Simulation summary

Task: estimate the r²SCAN result for rhombohedral TlAg₂RhF₆ [R3̄].
Answer: in-plane (ab) electron effective mass 0.78 m0 and electron effective mass along c 1.0 m0

Task: estimate the r²SCAN result for Rb3AgBe2F8 [P-3m1].
Answer: in-plane (ab) electron effective mass 0.72 m0 and electron effective mass along c 0.84 m0

Task: estimate the r²SCAN result for α-potassium yttrium tungstate.
Answer: electron effective mass me* at 4° to [101̄] 2.4 m0, electron effective mass me* at 21° to [101] 3.7 m0 and me* along b 21 m0

Q: What does r2SCAN+rVV10 give for monoclinic Ba₃Se₂S [C2/c]?
A: The electron effective mass me* at 5° to [101] is 0.42 m0, the me* along b is 0.43 m0 and the electron effective mass me* at 5° to [101̄] is 0.44 m0.

Task: estimate the r²SCAN result for SrHf(BO3)2 [R-3].
Answer: in-plane (ab) electron effective mass 1.3 m0 and electron effective mass along c 2.5 m0

Task: estimate the r2SCAN+U+rVV10 result for orthorhombic SrMnBr₄ [Cccm].
Answer: electron effective mass along c 0.66 m0 and electron mass parallel to the a-axis 18 m0

Q: What does r2SCAN+rVV10 give for triclinic KPuSn₂Cl₈ [P1̄]?
A: The effective mass of electrons in the [11̄0] direction is 4.0 m0.

Task: estimate the r2SCAN+U result for rhombohedral Ba₆Mn₅O₁₅ [R32].
Answer: in-plane (ab) electron effective mass 4.5 m0 and electron effective mass along c 2.0 m0